Simulation summary

Calculations on the etch step CCl4(g) → CCl3 (near the surface, with no covalent bond to it) + Cl (on 1 Zn), where the CCl3 is held as a cation (CCl4 breaking its C-Cl bond) on bare zinc-blende ZnS(110) (1.22 nm² cell) with r2SCAN+rVV10 (remark: the saddle may be that of another motion) yield a Cl-C distance at the transition state (a bond that the reaction breaks) of 3.74 Å and a lower bound on the transition state's imaginary frequency of 28 cm-1.